Computed values

Within transition-state theory on r2SCAN+rVV10, the reaction O-[C2H6ClSi]* + Hf(NMe2)4 → O-Hf(NMe2)3* + [C2H6ClSi]NMe2 (Hf(NMe2)4 = tetrakis(dimethylamido)hafnium) at a full inhibitor layer of dichlorodimethylsilane (bound by SiMe2Cl2 + H* → SiC2H6Cl* + HCl; 3.3 per nm²) on non-crystalline HfO<sub>2</sub> with 6.7 surface OH groups per square nanometer (1.19 nm² surface unit cell, gas-phase pressure of 10 Pa) (remark: not checked against measurements; a higher saddle may lie on the way; an unconfirmed saddle; one patch of a glass that a learned potential made; other bonds change too; the separated products may be too high; with estimated vibrations) is found to have a log10 of the net rate per site in s⁻¹ at 150 °C, ignoring competing reactions of -15.5, a log10 of the net rate per site in s⁻¹ at 250 °C, ignoring competing reactions of -13.4 and a log10 of the net rate per site in s⁻¹ at 350 °C, ignoring competing reactions of -12.0.

Within transition-state theory on ωB97M-V//r2SCAN+rVV10, the reaction Mo(NtBu)2(NMe2)2 → MoC12H30N4(H)* (in which the surface's Si-H bond parts, with what it took from the surface in brackets; Mo(NtBu)2(NMe2)2 = bis(tert-butylimido)bis(dimethylamido)molybdenum) on Si(100)-(2×1) with H-Si-Si-H surface dimers (one H per dimer atom) (2.36 nm² surface unit cell, gas-phase pressure of 10 Pa) (remark: r2SCAN+rVV10 missed its lab check on sticking probabilities; from a constrained structure, not a true saddle; other bonds change too; the product can fall back, so it assumes a further step that takes 1 s; with estimated vibrations) is found to have a log10 of the net rate per site in s⁻¹ at 150 °C, ignoring competing reactions of -7.4, a log10 of the net rate per site in s⁻¹ at 250 °C, ignoring competing reactions of -9.0, a log10 of the net rate per site in s⁻¹ at 350 °C, ignoring competing reactions of -10.0 and a log10 of the net rate per site in s⁻¹ at 450 °C, ignoring competing reactions of -10.7.

The reaction [C2H3O2]* + MoCp2H2 → H* + [C2H3O2]MoH(C5H5)2 (MoCp2H2 = bis(cyclopentadienyl)dihydridomolybdenum) at a full inhibitor layer of acetic acid (bound by AcOH + NH2* → C2H3O2* + NH3; 4.3 per nm²) on a-Si<sub>3</sub>N<sub>4</sub> with an areal density of 4.3 per nm² for NH<sub>2</sub> and 4.3 per nm² for NH (1.16 nm² surface unit cell, gas-phase pressure of 10 Pa) was studied in transition-state theory on r2SCAN+rVV10 (remark: not checked against measurements; its edge-sharing tetrahedra may be unusually reactive; one patch of a glass that a learned potential made; the slab has a lower form; with estimated vibrations), where its log10 of the net rate per site in s⁻¹ at 150 °C, ignoring competing reactions equals -30.3, its log10 of the net rate per site in s⁻¹ at 250 °C, ignoring competing reactions equals -24.8 and its log10 of the net rate per site in s⁻¹ at 350 °C, ignoring competing reactions equals -21.1.

The reaction Si(nPr)(OMe)3 → Si(nPr)(OMe)2* + OMe* (Si(nPr)(OMe)3 = trimethoxy(propyl)silane) on amorphous WO<sub>3</sub>, OH coverage 4.1 nm⁻² (native WOx model) (1.46 nm² surface unit cell, gas-phase pressure of 10 Pa) was studied in transition-state theory on HSE06-D3(BJ)//r2SCAN+rVV10 (remark: r2SCAN+rVV10 missed its lab check on sticking probabilities; a higher saddle may lie on the way; an unconfirmed saddle; from a constrained structure, not a true saddle; one patch of a glass that a learned potential made; the product can fall back, so it assumes a further step that takes 1 s; with estimated vibrations), where its log10 of the net rate per site in s⁻¹ at 150 °C, ignoring competing reactions equals -3.7, its log10 of the net rate per site in s⁻¹ at 250 °C, ignoring competing reactions equals -6.3, its log10 of the net rate per site in s⁻¹ at 350 °C, ignoring competing reactions equals -8.2 and its log10 of the net rate per site in s⁻¹ at 450 °C, ignoring competing reactions equals -9.6.

The reaction Si2H6 → SiH2(SiH3)* + H* on buckled-dimer p(2×2) phase of the clean (100) face of germanium (1.28 nm² surface unit cell, gas-phase pressure of 10 Pa) was studied in transition-state theory on r2SCAN+rVV10 (remark: this method missed its lab check on sticking probabilities; a lower path may exist; the product can fall back, so it assumes a further step that takes 1 s; the product may have a lower form), where its log10 of the net rate per site in s⁻¹ at 150 °C, ignoring competing reactions equals 1.6, its log10 of the net rate per site in s⁻¹ at 250 °C, ignoring competing reactions equals 1.3, its log10 of the net rate per site in s⁻¹ at 350 °C, ignoring competing reactions equals 0.1 and its log10 of the net rate per site in s⁻¹ at 450 °C, ignoring competing reactions equals -1.5.

Within transition-state theory on optB88-vdW//r2SCAN+rVV10, the reaction SiH2(NEt2)2 → SiH(NEt2)2* + H* (SiH2(NEt2)2 = bis(diethylamino)silane) at a full inhibitor layer of aniline (bound by aniline → C6H6N* + ½ H2; 2.7 per nm²), less one molecule per cell, on bare tungsten(110) (1.48 nm² surface unit cell, gas-phase pressure of 10 Pa) (remark: not checked against measurements; an unconfirmed saddle; assumes that the H is carried off; with estimated vibrations) is found to have a log10 of the net rate per site in s⁻¹ at 150 °C, ignoring competing reactions of 4.3, a log10 of the net rate per site in s⁻¹ at 250 °C, ignoring competing reactions of 4.2 and a log10 of the net rate per site in s⁻¹ at 350 °C, ignoring competing reactions of 4.2.

The reaction Si(OH)(OtBu)3 → C12H27O4Si* + H* (by C-H scission; Si(OH)(OtBu)3 = tris(tert-butoxy)(hydroxy)silane) on bare copper(111) (1.48 nm² surface unit cell, gas-phase pressure of 10 Pa) was studied in transition-state theory on r2SCAN+rVV10 (remark: this method missed its lab check on sticking probabilities; assumes that the H is carried off; with estimated vibrations), where its log10 of the net rate per site in s⁻¹ at 150 °C, ignoring competing reactions equals -2.3, its log10 of the net rate per site in s⁻¹ at 250 °C, ignoring competing reactions equals -1.6, its log10 of the net rate per site in s⁻¹ at 350 °C, ignoring competing reactions equals -1.5 and its log10 of the net rate per site in s⁻¹ at 450 °C, ignoring competing reactions equals -1.5.

Within transition-state theory on optB88-vdW//r2SCAN+rVV10, the reaction MoCl5 → MoCl4* + Cl* at a full inhibitor layer of benzoic acid (bound by PhCOOH → C7H5O2* + ½ H2; 5.6 per nm²) on clean TiN(100) surface (1.78 nm² surface unit cell, gas-phase pressure of 10 Pa) (remark: not checked against measurements; a surface atom is drawn up, over an unknown barrier; each molecule is taken to wait as the bound ion; from a constrained structure, not a true saddle; the adsorbed precursor is ionized, so this holds only at about one per cell; the final products' energy is unknown; with estimated vibrations) is found to have a log10 of the net rate per site in s⁻¹ at 250 °C, ignoring competing reactions of -48.6, a log10 of the net rate per site in s⁻¹ at 400 °C, ignoring competing reactions of -35.5 and a log10 of the net rate per site in s⁻¹ at 550 °C, ignoring competing reactions of -28.9.

The reaction O-H* + Hf(NMe2)4 → O-Hf(NMe2)3* + HNMe2 (Hf(NMe2)4 = tetrakis(dimethylamido)hafnium) at a full inhibitor layer of (dimethylamino)trimethylsilane (bound by SiMe3(NMe2) + H* → SiC3H9* + C2H7N; 2.8 per nm²) on hydroxyl-covered wurtzite ZnO(0001) (bridging OH coverage 5.6 nm⁻²) (1.44 nm² surface unit cell, gas-phase pressure of 10 Pa) was studied in transition-state theory on r2SCAN+rVV10 (remark: not checked against measurements; the polar slab has an unscreened field; with estimated vibrations), where its log10 of the net rate per site in s⁻¹ at 150 °C, ignoring competing reactions equals -35.5, its log10 of the net rate per site in s⁻¹ at 250 °C, ignoring competing reactions equals -30.1 and its log10 of the net rate per site in s⁻¹ at 350 °C, ignoring competing reactions equals -26.5.

The reaction O-H* + Si(OH)(OtBu)3 → O-Si(OH)(OtBu)2* + tBuOH (Si(OH)(OtBu)3 = tris(tert-butoxy)(hydroxy)silane) at a full inhibitor layer of (dimethylamino)trimethylsilane (bound by SiMe3(NMe2) + H* → SiC3H9* + C2H7N; 0.7 per nm²) on methylated amorphous SiO2 (a model of SiOCH), with 2.8 Si-CH3 and 1.4 OH per nm² (1.45 nm² cell, gas at 10 Pa) was studied in transition-state theory on r2SCAN+rVV10 (remark: not checked against measurements; one patch of a glass that a learned potential made; the slab may have a lower form; with estimated vibrations), where its log10 of the net rate per site in s⁻¹ at 150 °C, ignoring competing reactions equals -17.9, its log10 of the net rate per site in s⁻¹ at 250 °C, ignoring competing reactions equals -15.3 and its log10 of the net rate per site in s⁻¹ at 350 °C, ignoring competing reactions equals -13.5.

The reaction MoCl5 → MoCl4* + Cl* on bare β-Mo2N(001) (1.44 nm² surface unit cell, gas-phase pressure of 10 Pa) was studied in transition-state theory on rev-vdW-DF2//r2SCAN+rVV10 (remark: this method missed its lab check on sticking probabilities; its electronic state is in doubt; r2SCAN+rVV10's magnetism here may be an artefact; the slab has a lower form), where its log10 of the net rate per site in s⁻¹ at 150 °C, ignoring competing reactions equals 4.2, its log10 of the net rate per site in s⁻¹ at 250 °C, ignoring competing reactions equals 4.1, its log10 of the net rate per site in s⁻¹ at 350 °C, ignoring competing reactions equals 3.8 and its log10 of the net rate per site in s⁻¹ at 450 °C, ignoring competing reactions equals 3.4.

The reaction Mo(C6H6)* + H2 → Mo(H2)* + C6H6 (with the co-reactant's H-H bond parted) on AlN(0001), with NH2 on three in four of the top Al atoms and NH3 on the rest, carrying the product of Mo(C6H6)2 → Mo(C6H6)* + C6H6 (1.00 nm² cell, gas at 10 Pa) was studied in transition-state theory on rev-vdW-DF2//r2SCAN+rVV10 (remark: not checked against measurements; a lower path may exist; from a constrained structure, not a true saddle; its electronic state is in doubt; the polar slab has an unscreened field; the precursor's own reaction is doubtful; with estimated vibrations), where its log10 of the net rate per site in s⁻¹ at 150 °C, ignoring competing reactions equals -17.4, its log10 of the net rate per site in s⁻¹ at 250 °C, ignoring competing reactions equals -13.3, its log10 of the net rate per site in s⁻¹ at 350 °C, ignoring competing reactions equals -10.6 and its log10 of the net rate per site in s⁻¹ at 450 °C, ignoring competing reactions equals -8.6.

The reaction [C6H6N]* + Hf(MeCp)2Me2 → Me* + [C6H6N]Hf(MeCp)2Me* (Hf(MeCp)2Me2 = dimethylbis(methylcyclopentadienyl)hafnium) at a full inhibitor layer of aniline (bound by aniline → C6H6N* + ½ H2; 1.9 per nm²) on bare Ru(0001) (1.57 nm² cell, gas at 10 Pa) was studied in transition-state theory on rev-vdW-DF2//r2SCAN+rVV10 (remark: not checked against measurements; an unconfirmed saddle; the product can fall back, so it assumes a further step that takes 1 s; with estimated vibrations), where its log10 of the net rate per site in s⁻¹ at 150 °C, ignoring competing reactions equals 2.6, its log10 of the net rate per site in s⁻¹ at 250 °C, ignoring competing reactions equals -0.8 and its log10 of the net rate per site in s⁻¹ at 350 °C, ignoring competing reactions equals -3.0.

Within transition-state theory on optB88-vdW//r2SCAN+rVV10, the reaction Ru(dmpd)2 → C14H21Ru* + H* (by C-H scission; Ru(dmpd)2 = bis(2,4-dimethylpentadienyl)ruthenium) on bare platinum(111) (1.07 nm² surface unit cell, gas-phase pressure of 10 Pa) (remark: r2SCAN+rVV10 missed its lab check on sticking probabilities; a higher saddle may lie on the way; assumes that the H is carried off; its electronic state is in doubt; the adsorbed molecule has a nearly broken bond) is found to have a log10 of the net rate per site in s⁻¹ at 150 °C, ignoring competing reactions of 0.5, a log10 of the net rate per site in s⁻¹ at 250 °C, ignoring competing reactions of 3.0, a log10 of the net rate per site in s⁻¹ at 350 °C, ignoring competing reactions of 4.0 and a log10 of the net rate per site in s⁻¹ at 450 °C, ignoring competing reactions of 4.1.

Within transition-state theory on rev-vdW-DF2//r2SCAN+rVV10, the reaction O-H* + Hf(NMe2)4 → O-Hf(NMe2)3* + HNMe2 (Hf(NMe2)4 = tetrakis(dimethylamido)hafnium) at a full inhibitor layer of (dimethylamino)trimethylsilane (bound by SiMe3(NMe2) + H* → SiC3H9* + C2H7N; 3.3 per nm²), less one molecule per cell, on Si<sub>0.5</sub>Ge<sub>0.5</sub>(100) whose mixed Si-Ge dimers bear OH on Si and H on Ge, on alternating sides of the row (1.22 nm² surface unit cell, gas-phase pressure of 10 Pa) (remark: not checked against measurements; from a constrained structure, not a true saddle; one random arrangement of the alloy; with estimated vibrations) is found to have a log10 of the net rate per site in s⁻¹ at 150 °C, ignoring competing reactions of -3.1, a log10 of the net rate per site in s⁻¹ at 250 °C, ignoring competing reactions of -3.7 and a log10 of the net rate per site in s⁻¹ at 350 °C, ignoring competing reactions of -4.2.

Within transition-state theory on ωB97M-V//r2SCAN+rVV10, the reaction O-H* + MoOCl4 → O-MoOCl3* + HCl on non-crystalline InGaZnO<sub>4</sub> with 6.9 surface OH groups per square nanometer (1.16 nm² surface unit cell, gas-phase pressure of 10 Pa) (remark: r2SCAN+rVV10 missed its lab check on sticking probabilities; a higher saddle may lie on the way; an unconfirmed saddle; from a constrained structure, not a true saddle; includes a rearrangement of the surface; one patch of a glass that a learned potential made; other bonds change too; the adsorbed molecule has a nearly broken bond; the slab has a lower form; with estimated vibrations) is found to have a log10 of the net rate per site in s⁻¹ at 150 °C, ignoring competing reactions of -7.8, a log10 of the net rate per site in s⁻¹ at 250 °C, ignoring competing reactions of -3.7, a log10 of the net rate per site in s⁻¹ at 350 °C, ignoring competing reactions of -0.9 and a log10 of the net rate per site in s⁻¹ at 450 °C, ignoring competing reactions of 1.1.

The reaction Ru(C5H5)(CO)2* + H2 → RuH(CO)2* + CpH on amorphous Ta<sub>2</sub>O<sub>5</sub> at an OH density of 4.7 nm⁻², with the O-Ru(C<sub>5</sub>H<sub>5</sub>)(CO)<sub>2</sub>* product of RuCpEt(CO)2 + O-H* → O-Ru(C<sub>5</sub>H<sub>5</sub>)(CO)<sub>2</sub>* + C<sub>2</sub>H<sub>6</sub> (1.27 nm² surface unit cell, gas-phase pressure of 10 Pa) was studied in transition-state theory on rev-vdW-DF2//r2SCAN+rVV10 (remark: not checked against measurements; a higher saddle may lie on the way; one patch of a glass that a learned potential made; other bonds change too; the slab has a lower form), where its log10 of the net rate per site in s⁻¹ at 150 °C, ignoring competing reactions equals -12.8, its log10 of the net rate per site in s⁻¹ at 250 °C, ignoring competing reactions equals -9.9, its log10 of the net rate per site in s⁻¹ at 350 °C, ignoring competing reactions equals -8.0 and its log10 of the net rate per site in s⁻¹ at 450 °C, ignoring competing reactions equals -6.5.

The reaction O-H* + MoO2Cl2 → O-MoO2Cl* + HCl at a full inhibitor layer of (dimethylamino)dimethyl(3,3,3-trifluoropropyl)silane (bound by SiMe2(C2H4CF3)(NMe2) + H* → SiC5H10F3* + C2H7N; 1.8 per nm²) on non-crystalline Al<sub>2</sub>O<sub>3</sub> with 7.2 surface OH groups per square nanometer (1.11 nm² surface unit cell, gas-phase pressure of 10 Pa) was studied in transition-state theory on rev-vdW-DF2//r2SCAN+rVV10 (remark: not checked against measurements; from a constrained structure, not a true saddle; one patch of a glass that a learned potential made; the separated products may be too high; the slab has a lower form; with estimated vibrations), where its log10 of the net rate per site in s⁻¹ at 250 °C, ignoring competing reactions equals -8.2, its log10 of the net rate per site in s⁻¹ at 400 °C, ignoring competing reactions equals -6.8 and its log10 of the net rate per site in s⁻¹ at 550 °C, ignoring competing reactions equals -5.9.

The reaction [C2H5O]* + Ru(tmm)(CO)3 → [C2H5O]Ru(tmm)(CO)2* + CO (Ru(tmm)(CO)3 = tricarbonyl(trimethylenemethane)ruthenium) at a full inhibitor layer of ethanol (bound by EtOH + OH* → C2H5O* + H2O; 5.7 per nm²) on wurtzite CoO(0001) with 5.7 bridging OH per nm² (a model of native cobalt oxide) (1.40 nm² surface unit cell, gas-phase pressure of 10 Pa) was studied in transition-state theory on optB88-vdW//r2SCAN+rVV10 (remark: not checked against measurements; from a constrained structure, not a true saddle; the final products' energy is unknown; this method nearly closes the oxide's gap; with estimated vibrations), where its log10 of the net rate per site in s⁻¹ at 150 °C, ignoring competing reactions equals -49.0, its log10 of the net rate per site in s⁻¹ at 250 °C, ignoring competing reactions equals -39.7 and its log10 of the net rate per site in s⁻¹ at 350 °C, ignoring competing reactions equals -33.4.

Within transition-state theory on optB88-vdW//r2SCAN+rVV10, the reaction [C7H15F3NSi]* + MoCl5 → Cl* + [C7H15F3NSi]MoCl4* at a full inhibitor layer of (dimethylamino)dimethyl(3,3,3-trifluoropropyl)silane (bound by SiMe2(C2H4CF3)(NMe2) → SiC7H15NF3* + ½ H2; 2.0 per nm²) on bare Mo(110) (1.54 nm² cell, gas at 10 Pa) (remark: not checked against measurements; from a constrained structure, not a true saddle; the adsorbed precursor is ionized, so this holds only at about one per cell; the top may be a constrained point on the way into the layer; with estimated vibrations) is found to have a log10 of the net rate per site in s⁻¹ at 250 °C, ignoring competing reactions of 4.1, a log10 of the net rate per site in s⁻¹ at 400 °C, ignoring competing reactions of 4.1 and a log10 of the net rate per site in s⁻¹ at 550 °C, ignoring competing reactions of 4.0.

Within transition-state theory on optB88-vdW//r2SCAN+rVV10, the reaction Hf(NMe2)4 → Hf(NMe2)3* + NMe2* (Hf(NMe2)4 = tetrakis(dimethylamido)hafnium) at a full inhibitor layer of acetic acid (bound by AcOH → C2H3O2* + H*; 3.2 per nm²), less one molecule per cell, on clean C54-TiSi<sub>2</sub>(001) surface (1.57 nm² surface unit cell, gas-phase pressure of 10 Pa) (remark: not checked against measurements; a higher saddle may lie on the way; no saddle was found; the product can fall back, so it assumes a further step that takes 1 s; the products lie above the transition state; the slab has a lower form; with estimated vibrations) is found to have a log10 of the net rate per site in s⁻¹ at 150 °C, ignoring competing reactions of -24.9 and a log10 of the net rate per site in s⁻¹ at 250 °C, ignoring competing reactions of -19.9.

Within transition-state theory on rev-vdW-DF2//r2SCAN+rVV10, the reaction MoCl5 → MoCl4* + Cl* at a full inhibitor layer of (dimethylamino)trimethylsilane (bound by SiMe3(NMe2) → SiC5H14N* + H*; 2.7 per nm²) on bare CoSi2(111), ending in a Si-Co-Si trilayer (1.10 nm² cell, gas at 10 Pa) (remark: not checked against measurements; from a constrained structure, not a true saddle; includes a rearrangement of the surface; other bonds change too; the adsorbed precursor is ionized, so this holds only at about one per cell; the inhibitors move aside, over an unknown barrier; the product can fall back, so it assumes a further step that takes 1 s; the top may be a constrained point on the way into the layer; with estimated vibrations) is found to have a log10 of the net rate per site in s⁻¹ at 250 °C, ignoring competing reactions of 1.3, a log10 of the net rate per site in s⁻¹ at 400 °C, ignoring competing reactions of -1.7 and a log10 of the net rate per site in s⁻¹ at 550 °C, ignoring competing reactions of -4.0.